Computed values

Stillinger-Weber (force field) predicts that Cd3Hg3Se5Te (P3m1) (-1.5% (10-10) biaxial strain, out-of-plane dimension fixed) has a lowest optical phonon at the zone centre (negative if imaginary) of 24.95 cm⁻¹. HSE06 gives Ta3TiRh4 (I4/mmm) a lowest optical phonon at the zone centre (negative if imaginary) of 70.57 cm⁻¹.